hauerite (MnS₂) (Pa3̄) was studied in vdW-DF-cx, where its bulk elastic modulus equals 155 GPa. In experiments on it, the bulk modulus is 76 GPa (hauerite, powder, isothermal, static compression).